Simulation summary

In$_{5}$GaP$_{3}$As$_{3}$ (space group Cm) by revPBE (remark: doubtful: it includes the strain energy of another functional's geometry) -> energy of mixing from In2PAs and Ga2PAs in the Cm structure 7.880 meV/atom